Crystal  Space group  Case  Functional  Remark  Result
O4SnZn3  C2/m  -  DFT (r2SCAN)  without LO-TO splitting  highest phonon wavenumber at q = 0 (without LO–TO splitting) 497 cm^-1
As3B5GaP3  P3m1  -  DFT (PBEsol)  -  formation energy -0.09 eV per atom
WMoO6  P4/mmm  -  DFT (PBEsol)  -  cell volume per atom 13.6 Å³ per atom
CNTiV  P4/mmm  -2% uniaxial deformation along [001]  DFT (PBEsol)  -  average transverse strain 0.410 %
N5Nb4Ta  Amm2  (001) plane strained biaxially by -1.6%  DFT (LDA)  -  DOS near EF (about ±0.2 eV) 0.114 states/eV per atom
S5Se3Sn4  Cm  -3.6% uniaxial deformation along [010]  DFT (PBEsol)  -  maximum first-shell bond length around selenium 2.699 Å; average transverse strain 0.787 %
Sm2Co12Ni9B6  Fm-3m  -  DFT (PBE)  -  formation energy -0.23 eV per atom
Hg2PbTe4Zn  P1  -  DFT (PBEsol)  -  cell volume per atom 32.1 Å³ per atom
AsNb3P2  Cm  ordered, space group Cm, 50% unlike pairs  DFT (PBE)  -  E_rel (reference: Cm ordering, 42% unlike pairs) -1.273 meV/atom
HfO6TaZr  P-3m1  ordered, space group P-3m1, 33% unlike pairs  DFT (PBE)  -  energy difference ΔE with respect to the P3m1 ordered configuration -1.062 meV/atom
In3P2As  Cc  -  MACE-MPA-0+D3(BJ) (machine-learned potential)  -  cell volume per atom 26.7 Å³ per atom
O8Si3Ti  Fmm2  -  DFT (PBEsol)  -  computed smallest valence-to-conduction band gap at the same k-point 4.333 eV